We ran r2SCAN-D4//PBE0-D3(BJ) on the gas-phase reaction [Ta(NMe2)5]2 → 2 Ta(NMe2)5 (remark: not checked against measurements; the dimer is a loose pair) and found that its enthalpy change of dissociation at 298 K is 23.3 kJ/mol. We ran HSE06 + transition-state theory with a kT/h prefactor on an N dangling bond (backed by three Ga) near the interface of Al2O3 on Al0.25Ga0.75N(0001) (1.0 Å into the Al0.25Ga0.75N from interface 2, the N face, (000-1), of Al0.25Ga0.75N against Al2O3, total charge +1, reaction: among the atoms of N-H + H on an anion, a step that breaks N-H and O-H and forms N-H and O-H) (remark: one path at one site in one model; a more direct path may be much lower; a higher saddle may be missing; more than one step, with one saddle converged; not checked against measurements) and found that its base-10 logarithm of the zero-point-corrected forward rate in s⁻¹ at 125 °C is -14.8, its base-10 logarithm of the zero-point-corrected forward rate in s⁻¹ at 400 °C is -3.3, its log10 of the backward rate constant in s⁻¹, including ZPE correction, at 125 °C is -14.8 and its log10 of the backward rate constant in s⁻¹, including ZPE correction, at 400 °C is -3.3. We ran rev-vdW-DF2 with HSE06 band edges on P(Se) in γ-InSe (space group R3m, No. 160) (Wyckoff site 3a, coordination number 3 with In ligands, mean distance 2.65 Å, each chemical potential equal to the energy per atom of the pure element) (remark: not checked against measurements) and found that its defect formation energy E^f for a mid-gap Fermi level is 1.36 eV and its favoured charge state with the Fermi energy at the middle of the band gap is -1 e. When formation of cyclo[CH2CH2CH2CHCH]* and H* from cyclo[CH2CH2CH2CH2CH]* on the Mo(321) facet is calculated with r2SCAN+rVV10//rev-vdW-DF2 (remark: the same calculation in rev-vdW-DF2 missed its lab check), the transition-state energy relative to the adsorbed reactant is 0.15 eV.